DFT results

Al3Ir (P63/mmc, #194), free-standing wire, 0.79 nm across and running along [10-10],, wire stoichiometry Al18Ir6, 24 atoms in the 1D unit cell | PBEsol + non-self-consistent spin-orbit coupling on rescaled r2SCAN geometries | DOS at EF 0.473 states/(eV atom)
TiSi2 (Fddd), randomly placed Pt atoms on Ti sites, 2.9 per 100 lattice sites, or 9% of the Ti sites | LDA on PBEsol geometries | DOS at EF 0.34 states/(eV atom)
Rh (Fm-3m), free-standing 1.14 nm thick (100) film, 6 atomic layers, with 6.9 Cl atoms/nm² adsorbed in an ordered layer on the top face | r2SCAN meta-GGA (remark: magnetic here, unlike the bulk, perhaps spuriously; functionals differ widely on its moments) | Fermi-level DOS normalized per conductor atom 1.33 states/(eV atom)
Al3Sc (Pm-3m), randomly placed Ti atoms on Sc sites, 2.9 per 100 lattice sites, or 12% of the Sc sites | r2SCAN on PBEsol geometries | DOS at EF 0.30 states/(eV atom)
Ru (ruthenium) (P63/mmc, #194), random distribution of S on the Ru sublattice, 6.2 for every 100 atomic sites of the perfect crystal | LDA on PBEsol geometries | DOS at EF 0.86 states/(eV atom)
CoSi2 (cobalt disilicide) (Fm-3m, #225), random distribution of In on the Si sublattice, 18% of Si sites, equivalent to 12.1 per 100 total lattice sites | LDA on PBEsol geometries | DOS at EF 0.41 states/(eV atom)
Ru2Al3 (I4/mmm, #139), free-standing (110) slab, 1.09 nm thick,, 5-atomic-layer-thick film | RPBE on rescaled r2SCAN geometries | DOS at EF 0.469 states/(eV atom)
PtAl2 (platinum dialuminide) (Fm-3m, #225), free-standing wire, 0.76 nm across and running along [110],, wire stoichiometry Al7Pt4, 11 atoms in the 1D unit cell | r2SCAN meta-GGA (remark: magnetic here, unlike the bulk, perhaps spuriously; another spin state competes) | DOS at EF 0.696 states/(eV atom)
Ir (Fm-3m), randomly placed Ge atoms on Ir sites, 5.8 per 100 lattice sites | r2SCAN on PBEsol geometries | DOS at EF 0.84 states/(eV atom)
Ta (Im-3m), randomly placed Cu atoms on Ta sites, 12.0 per 100 lattice sites | r2SCAN on PBEsol geometries | DOS at EF 0.99 states/(eV atom)
HfSi2 (hafnium disilicide) (Cmcm, #63), free-standing (010) slab, 3.89 nm thick,, 26 atomic layers, Si termination top and bottom, bulk-truncated d12(Si–Hf) = 2.10 Å | RPBE on rescaled r2SCAN geometries | DOS at EF 0.279 states/(eV atom)
TaSi2 (P6222), free-standing 1.09 nm thick (0001) film, 5 atomic layers | RPBE on rescaled r2SCAN geometries | DOS at EF 0.834 states/(eV atom)
TiAl (P4/mmm), free-standing 1.39 nm thick (111) film, indices of the four-atom cell, 6 atomic layers | PBEsol on rescaled r2SCAN geometries (remark: a lower magnetic state may have been missed) | DOS at EF 0.912 states/(eV atom)
ZrSi2 (zirconium disilicide) (Cmcm, #63), random distribution of Cl on the Si sublattice, 9% of Si sites, equivalent to 5.9 per 100 total lattice sites | r2SCAN on PBEsol geometries | DOS at EF 0.30 states/(eV atom)
TaN (Fm-3m), free-standing 1.1 nm thick (100) film, 5 atomic layers | RPBE on rescaled r2SCAN geometries | DOS at EF 0.538 states/(eV atom)
TaC (tantalum carbide) (Fm-3m, #225), free-standing (100) slab, 1.12 nm thick,, 5-atomic-layer-thick film | PBEsol on rescaled r2SCAN geometries | DOS at EF 0.319 states/(eV atom)
Nb3Al (triniobium aluminide) (Pm-3n, #223), atomic site-swapping disorder, LRO parameter 0.00, ordered = 1, random = 0 | GGA-PBEsol | DOS at EF 0.89 states/(eV atom) | energy per atom relative to the perfect crystal 0.136 eV/atom
Pt2Si (diplatinum silicide) (I4/mmm, #139), free-standing (001) slab, 0.7 nm thick,, 5-atomic-layer slab with two Si-terminated surfaces | PBEsol + non-self-consistent spin-orbit coupling on rescaled r2SCAN geometries | DOS at EF 0.464 states/(eV atom)
Cu2Al3 (P-3m1, #164), free-standing (10-10) slab, 0.78 nm thick,, 7-atomic-layer slab with two Al-terminated surfaces | RPBE on rescaled r2SCAN geometries | DOS at EF 0.401 states/(eV atom)
Mo (Im-3m), randomly placed V atoms on Mo sites, 25.0 per 100 lattice sites | LDA on PBEsol geometries | DOS at EF 0.52 states/(eV atom)
HfN (hafnium nitride) (Fm-3m, #225), free-standing wire, 1.05 nm across and running along [110],, wire stoichiometry Hf12N12, 24 atoms in the 1D unit cell | PBEsol on rescaled r2SCAN geometries (remark: another spin state competes) | DOS at EF 0.186 states/(eV atom)
PtAl (P213, #198), free-standing (100) slab, 0.73 nm thick,, thickness 6 atomic layers, each face terminated by Al and Pt and cut 0.92 Å above the subsurface Al/Pt layer, ordered N adatoms on the top face only, areal density 4.2 nm⁻² | r2SCAN meta-GGA (remark: the adsorbed layer is unstable against desorbing as molecules) | Fermi-level DOS normalized per conductor atom 0.298 states/(eV atom)
MoP (P-6m2), free-standing 0.65 nm thick (11-20) film, 4 atomic layers, with 5.6 N atoms/nm² adsorbed in an ordered layer on the top face | r2SCAN meta-GGA (remark: magnetic here, unlike the bulk, perhaps spuriously; functionals differ widely on its moments) | Fermi-level DOS normalized per conductor atom 0.509 states/(eV atom)
Co (cobalt) (Fm-3m, #225), free-standing wire, 1 nm across and running along [100],, 26 atoms per unit cell | r2SCAN on rescaled PBEsol geometries (remark: a lower magnetic state may have been missed) | DOS at EF 0.724 states/(eV atom)